| Compound | Case | Theory | Remark | Result |
|---|---|---|---|---|
| amorphous SiO2 surface model (OH coverage = 4.1 nm⁻²) | band of the Hf-Cl stretch of Cl bonded to Hf (mixed with the torsion of OH bonded to Si; one mode per cell) at the reacting site before the step O-H* + O-HfCl3* → (O)2HfCl2* + HCl (earlier: HfCl4 binds at O-H and loses Cl as HCl), cell covering 1.5 square nanometres | r2SCAN+rVV10 | not checked against measurements; one small patch, and a learned potential made the glass; less sure, as it couples to atoms that were held | infrared intensity (per cell, field normal to the surface) 27 km/mol |
| otherwise H-passivated Si(001)-(2×1) surface | band of the rock of BH2 bonded to Ge and Si (one mode per cell) at the reacting site after the step BH3(g) → BH2* + H* (at the two atoms of one dimer (bare Si and bare Ge)), cell covering 2.4 square nanometres | DFT-PBEsol | not checked against measurements; the product may have lower forms; rough, from few k-points | infrared intensity (per cell, summed over both in-plane directions) 12 km/mol |